First-principles data

At the r2SCAN+rVV10 level, a free-standing (0001) film of 10 cation layers cut from wurtzite (P63mc) ZnO (2×2 cell, with 1 × (O²⁻ added on the positive face and O²⁻ taken off on the negative face) per 36 Å² cell) (remark: not checked against measurements; the relaxation didn't fully converge) shows an eff. coordination no., cation layer 7 from the positive-polarization side of 4.0, an eff. coordination no., cation layer 8 from the positive-polarization side of 4.0, an eff. coordination no., cation layer 9 from the positive-polarization side of 4.0 and an eff. coordination no., cation layer 10 from the positive-polarization side of 3.2.
At the r2SCAN+rVV10 level, a free-standing (101) slab of polar orthorhombic (Pca21) HfO$_2$ with 8 cation layers (c as the polar axis, 1 O removed from each side per 36 Å² cell, 2 Cl added for every O removed) (remark: not checked against measurements; it may have no barrier to the lower form; only metastable) shows an eff. coordination no., cation layer 7 from the positive-polarization side of 6.2 and an eff. coordination no., cation layer 8 from the positive-polarization side of 5.6.